DFT results

## HfIr7 (Fm-3m)
r2SCAN meta-GGA results
DOS near E_F (about ±0.2 eV): 0.694 states/eV per atom
VRH shear modulus G: 198.2 GPa
aggregate Young's modulus Y (VRH): 497.6 GPa
single-crystal elastic constant C11: 541.4 GPa
single-crystal elastic constant C12: 237.7 GPa
single-crystal elastic constant C44: 236.9 GPa

## Sn2VSe5S (Cm)
PBEsol+SOC results
DOS near E_F (about ±0.2 eV): 0.513 states/eV per atom
maximum atom-resolved spin moment: 1.113 μB
maximum on-site orbital magnetic moment (absolute value): 0.029 μB

## MoPd3 (P6_3/mmc)
vdW-DF-cx results
DOS near E_F (about ±0.2 eV): 0.901 states/eV per atom

## CoNiAl2 (Pmma), +2% biaxial strain in the (010) plane
r2SCAN meta-GGA results
DOS near E_F (about ±0.2 eV): 0.496 states/eV per atom
total energy per atom referenced to zero strain: 7.394 meV atom⁻¹
⟨σ_∥⟩ (tension positive): 5.666 GPa

## VPd3 (Pm-3m)
AM05 results
DOS near E_F (about ±0.2 eV): 1.156 states/eV per atom
spin polarisation near the Fermi level: 89.22 %
maximum atom-resolved spin moment: 1.282 μB

## Pt2AgAuGa4 (Pm), -1% biaxial strain in the (010) plane
HISS+SOC results
DOS near E_F (about ±0.2 eV): 0.209 states/eV per atom

## ZrNi2Al5 (I4/mmm)
AM05 results
DOS near E_F (about ±0.2 eV): 0.308 states/eV per atom

## CrV2MoO6 (R3), -0.8% biaxial strain in the (0001) plane
MS0 results
remark: doubtful
DOS near E_F (about ±0.2 eV): 0.551 states/eV per atom
spin polarisation near the Fermi level: 11.15 %
maximum atom-resolved spin moment: 2.586 μB

## CoAu2PdIn (P3m1)
DFT (PBEsol) results
DOS near E_F (about ±0.2 eV): 0.983 states/eV per atom
spin polarisation near the Fermi level: -62.03 %
maximum atom-resolved spin moment: 1.442 μB

## Zr2AgAuHg4 (Amm2)
HSE06 hybrid DFT results
DOS near E_F (about ±0.2 eV): 0.444 states/eV per atom

## Pu2Pt2Sn (P4/mbm)
r2SCAN meta-GGA results
DOS near E_F (about ±0.2 eV): 0.940 states/eV per atom
spin polarisation near the Fermi level: 60.06 %
maximum atom-resolved spin moment: 4.763 μB

## HfTiIr2Co2Ga2 (P-4m2), on the lattice of HfMnIr2Co2Ga2
DFT (PBEsol) results
DOS near E_F (about ±0.2 eV): 0.480 states/eV per atom
spin polarisation near the Fermi level: 29.76 %
maximum atom-resolved spin moment: 0.827 μB
magnetocrystalline anisotropy energy E_MCA (positive favors an easy axis): -0.080 meV atom⁻¹
uniaxial magnetocrystalline anisotropy constant K_u (positive for easy axis): -0.953 MJ/m³
orbital magnetic moment of the most magnetic element: 0.006 μB

## MnB4 (Immm)
TM results
DOS near E_F (about ±0.2 eV): 0.121 states/eV per atom
spin polarisation near the Fermi level: -20.26 %
maximum atom-resolved spin moment: 0.614 μB

## Nb5Ru (Cmmm), +4.5% shear strain between [001] and [100]
TASK results
DOS near E_F (about ±0.2 eV): 0.702 states/eV per atom

## PtIrGeSi (Pm), +1.5% biaxial strain in the (010) plane, other dimensions held
DFT (PBEsol) results
DOS near E_F (about ±0.2 eV): 0.171 states/eV per atom
total energy per atom referenced to zero strain: 9.299 meV atom⁻¹
⟨σ_∥⟩ (tension positive): 6.484 GPa

## TaMoIr2Co4 (Cmmm), +1.5% uniaxial strain along [001], other dimensions held
r2SCAN meta-GGA results
DOS near E_F (about ±0.2 eV): 0.452 states/eV per atom
spin polarisation near the Fermi level: -39.03 %
maximum atom-resolved spin moment: 0.890 μB

## Ti3Mo5 (P4/mmm), +2.4% biaxial strain in the (110) plane
mBEEF results
DOS near E_F (about ±0.2 eV): 1.054 states/eV per atom

## Ta2Se3 (P2_1/m), +1% uniaxial strain along [100]
OFR2 results
DOS near E_F (about ±0.2 eV): 0.422 states/eV per atom

## TaPd6Zn (P4/mmm), at 12 GPa
DFT (PBEsol) results
remark: doubtful
DOS near E_F (about ±0.2 eV): 0.410 states/eV per atom

## SnMoSe4 (Cm)
r2SCAN meta-GGA results
DOS near E_F (about ±0.2 eV): 0.410 states/eV per atom

## WCo3Si5 (I-4m2), +1.6% biaxial strain in the (001) plane, other dimensions held
MS-B86bl results
DOS near E_F (about ±0.2 eV): 0.280 states/eV per atom

## Cd2ZnSb2 (P3m1)
HSE06 hybrid DFT results
DOS near E_F (about ±0.2 eV): 0.208 states/eV per atom

## Mn2Hg2S3Te (Pmmm)
r2SCAN meta-GGA results
remark: not the ground state
DOS near E_F (about ±0.2 eV): 0.209 states/eV per atom
spin polarisation near the Fermi level: 38.42 %
maximum atom-resolved spin moment: 4.539 μB

## InBi2 (P6/mmm), +1.6% uniaxial strain along [1-100]
r2SCAN meta-GGA results
DOS near E_F (about ±0.2 eV): 0.486 states/eV per atom
Fermi velocity averaged over the Fermi surface: 10.63 10⁵ m/s